Calculations on a surface Cu atom (bonded to 9 Cu, and to C and Co of the adsorbate; 0.1 Å above the adsorbate-free surface's top heavy atom) beside the adsorbed product of the step CoCp(CO)2 → Co(C5H5)(CO)* + CO* on bare (111)-oriented copper surface (coverage 1.14 per nm²) with r2SCAN on r2SCAN+rVV10 geometries (remark: not fully relaxed in its magnetic state; the product may have lower forms) yield an initial-state Bader charge of Cu (no core hole) of 0.06 e and a Q_Bader of Cu (final state, incl. core-hole charge) of 0.56 e.